Compound & Symmetry & Functional & Computed minimum direct energy gap [eV] & Computed band gap with SOC [eV] & Computed min. direct gap (incl. SOC) [eV] \\
\hline
rhombohedral KYSeS & R3m & HSE & 3.73 & 2.80 & 3.68 \\